When the reaction SiH2Cl* → SiH2* + Cl* (decomposition of an adsorbed fragment; the group's Cl moves to a surface Ge atom that is bonded to its site, and its Si atom bonds to a surface Ge atom that is bonded to its site) at neighbouring atoms of two dimers in one row (Ge-SiH2Cl and Ge-Cl) on (001)-(2×1) surface of Ge, clean away from the reaction site (surface supercell of 2.56 nm²) is calculated with r²SCAN+rVV10, the TS distance between the Cl and Ge atoms that become bonded is 2.40 angstrom, the TS distance between the Si and Ge atoms that become bonded is 2.60 angstrom, the R(Si-Cl) in the transition-state geometry, bond broken is 2.40 angstrom and the lower-bound estimate of the transition structure's imaginary frequency is 81 cm^-1.